DFT results

hydroxylated α-cristobalite SiO<sub>2</sub>(101) with 4.9 single silanols per nm², reaction O-HfI3* + H2S → O-HfI2(SH)* + HI (co-reactant's ligand exchange; following O-H* + HfI4 → O-HfI3* + HI; the grafted Hf is bonded to one O and one OH of the surface), 1.63 nm² cell / ωB97M-V//r2SCAN+rVV10 (remark: not checked against measurements) / precursor-state adsorption energy before reaction (negative = bound) -0.46 eV / energy of the separated products relative to the separated reactants 0.55 eV / reaction energy at the most stable site found, from separated reactants to separated products 0.49 eV / reaction energy from separated reactants to adsorbed products, before desorption 0.20 eV / desorption energy of the volatile product 0.36 eV
Mo monomer on Cu(100) with a quarter of the first-layer atoms replaced by Ge / transition-state theory on RPBE with r2SCAN+rVV10's prefactor (remark: not checked against measurements; the adatom is metastable, as it's lower once it enters or rearranges the surface; the added element's arrangement is assumed) / rate constant k<sub>hop</sub>(25 °C) per path, easiest direction 1800 s⁻¹ / rate constant k<sub>hop</sub>(100 °C) per path, easiest direction 130000 s⁻¹ / rate constant k<sub>hop</sub>(250 °C) per path, easiest direction 1.7e+07 s⁻¹ / rate constant k<sub>hop</sub>(400 °C) per path, easiest direction 2.6e+08 s⁻¹
reaction Ni(iPr-dad)* → Ni* + iPr-dad* on Ni(111), iPr-dad: 1,4-diisopropyl-1,4-diazabutadiene / r2SCAN+rVV10//rev-vdW-DF2 (remark: the same calculation in rev-vdW-DF2 missed its lab check) / forward barrier E<sub>a</sub>,fwd, referenced to the adsorbed reactant 0.65 eV
amorphous Ga-Zn mixed oxide with a molar Ga-to-Zn ratio of 1:2, O atom (bonded to 1 Ga and 2 Zn; 2.59 Å from the defect) at an O vacancy (charge +2; the missing O was bonded to 1 Ga and 2 Zn; nearest metals Zn at 2.1 Å, Ga at 2.5 Å, Zn at 2.5 Å, Ga at 2.6 Å and Ga at 3.7 Å) / r2SCAN (remark: not checked against measurements; a learned potential made the glass; without the cell's charged background, about 0.2 eV higher per unit of positive charge; with the core hole its sign may differ) / initial-state O 1s core-level shift (CLS) from the mean O binding energy in the defect-free film 0.03 eV / O 1s binding energy shift in the initial-state approximation, relative to the same atom without the defect 0.42 eV
underdense amorphous InGaZnO<sub>4</sub> of density 5.24 g/cm³, Ga atom (bonded to 4 O at 1.78 to 1.93 Å), defect-free, quenched sample 8 / r2SCAN (remark: such values missed their lab check; a learned potential made the glass) / C_Q(⁷¹Ga) -31.5 MHz / electric field gradient asymmetry parameter 0.48
4H-SiC in P63mc, interstitial Si, 4H polytype, charge -1, spin 1/2, about C1 symmetry, nucleus: Si with 4 C at 1.79 to 1.89 Å, 2.82 Å from the atom with the most spin / HSE06 (remark: this charge is never the stable one) / spin-up minus spin-down electron count in the atom's Voronoi cell 0.015 electrons / spin-up minus spin-down s occupation in the atom's PAW sphere 0.002 electrons / N<sub>p</sub>↑ − N<sub>p</sub>↓ in the atom's PAW sphere 0.004 electrons / integrated d spin density inside the atomic PAW sphere 0.003 electrons
amorphous In-Ga-Zn oxide (In:Ga:Zn = 2:1:2), defect-free / HSE06 on r2SCAN geometries (remark: such values missed their lab check; a learned potential made the glass) / mean size of the quadrupole coupling C_Q of ⁶⁷Zn (highest of 4 quenched samples) 24.6 MHz / scatter (1σ) of the mean size of the quadrupole coupling C_Q of ⁶⁷Zn (over 4 quenched samples) 1.9 MHz / mean size of the quadrupole coupling C_Q of ⁷¹Ga (mean over 4 quenched samples) 16.8 MHz / mean size of the quadrupole coupling C_Q of ⁷¹Ga (lowest of 4 quenched samples) 16.1 MHz / mean size of the quadrupole coupling C_Q of ⁷¹Ga (highest of 4 quenched samples) 17.9 MHz / scatter (1σ) of the mean size of the quadrupole coupling C_Q of ⁷¹Ga (over 4 quenched samples) 0.8 MHz
vapor-phase TiCl<sub>2</sub>(NH<sub>2</sub>) splitting into neutral TiCl<sub>2</sub> and NH<sub>2</sub> fragments / PBE0-D3(BJ)//ωB97X-D3(BJ) (remark: not checked against measurements) / bond dissociation energy at 0 K 3.80 eV
a free-standing (100) film of 4 cation layers cut from cubic (Fm-3m) HfO2, bare / r2SCAN+rVV10 (remark: this method missed its lab check; the film left that phase as it relaxed, and what it became depends on the search) / Δd_1,2/d<sub>bulk</sub> (cation layers counted from the surface, average of both surfaces) 6.2 % / Δd_2,3/d<sub>bulk</sub> (cation layers counted from the surface, average of both surfaces) 6.4 %
Pd solute at the Cu(111)∥bcc-Ta(110) CSL interface, substituting on the most compressed Cu site, one solute atom per 0.78 nm², matched at 14:10 surface cells, rotated by 10.2°, Ta strained by 3.1% and -2.7% / r2SCAN (remark: not checked against measurements; an idealized interface, with no sites tried inside the Ta) / impurity segregation energy with respect to the substitutional position in bulk Cu (negative = attractive) 0.10 eV
Cl-transfer step from adsorbed BHCl to the Ru(0001) surface, BHCl* → BH* + Cl* / optB88-vdW//rev-vdW-DF2 (remark: not checked against measurements) / ΔE of reaction with adsorbates at infinite separation -0.54 eV
wurtzite AlN alloyed with Mg and Ta at 25% and 12.5% of the cation sites, respectively, (0001) film at +2% biaxial strain, one quasi-random Al30Mg12Ta6N48 cell / r2SCAN+rVV10 (remark: not checked against measurements) / cell length a 3.282 Å / c 4.940 Å
diamond cubic Si in Fd-3m, As on Si's site next to a vacancy of Si, charge 0, spin 1/2, about Cs symmetry, nucleus: Si with 4 Si at 2.36 Å, 3.82 Å from the atom with the most spin / DD-PBE0 on HSE06 geometries (remark: the isotropic part lacks core polarization) / A<sub>iso</sub>(²⁹Si) -24.4 MHz / ²⁹Si dipolar hyperfine coupling T (A∥ = a<sub>iso</sub> + 2T) -4.82 MHz
non-crystalline In–Ga–Zn oxide with [In]:[Ga]:[Zn] = 10:1:1, In atom (bonded to 5 O; to 6 O without the defect; 2.71 Å from the defect) at an O vacancy (charge +2; the missing O was bonded to 4 In; nearest metals In at 2.1 Å, In at 2.3 Å, In at 2.7 Å, In at 2.9 Å and In at 3.2 Å) / r2SCAN (remark: such values missed their lab check, which had only other elements; a learned potential made the glass) / ¹¹⁵In nuclear quadrupole coupling constant (C_Q) -132 MHz / electric field gradient asymmetry parameter 0.53
clean InAs(001)-β2(2×4), reaction AsH3(g) → AsH2* + H* (dissociative adsorption) at the two atoms of one dimer (bare As and bare As), the dimer is a top one, 2.96 nm² cell / RPBE//r2SCAN+rVV10 (remark: not checked against measurements) / precursor-state adsorption energy before reaction (negative = bound) 0.00 eV / E(product) − E(separated reactants) 0.56 eV
(O<sub>2</sub>)_i in a-GaZnO (Ga:Zn = 1:5), mean over sites beside voids / DD-PBE0 (remark: a learned potential made the glass; not checked against measurements, and a related check on crystals missed) / E<sub>CBM</sub> - E(0/2−) 1.32 eV / E<sub>CBM</sub> - E(0/−) 1.44 eV / E<sub>CBM</sub> - E(−/2−) 1.14 eV